formula	space group	system	theory	result	observed
berndtite (SnS₂)	P3̄m1	2D sheet, 4-layer stack	DFT (LDA)	electron affinity (EA) 5.41 eV	SnS2 (P-3m1): electron affinity = 4.16 eV (single crystal, 300 K, slight surface contamination, possible band bending, XPS and IPES)
AlAs	-	(110)-oriented slab, ~8 Å thick	PBE0@PBE	calculated lowest direct bandgap 2.935 eV	-
CaF2-type CoSi₂	-	neutral missing Co atom (VCo), supercell of 24 atoms	DFT-PBE	DOS near E_F (about ±0.4 eV) 0.341 states/eV per atom	-
TaW₂	Fmmm	(010) surface, slab thickness = 11.5 Å	DFT-PBEsol	work function Φ 4.86 eV	-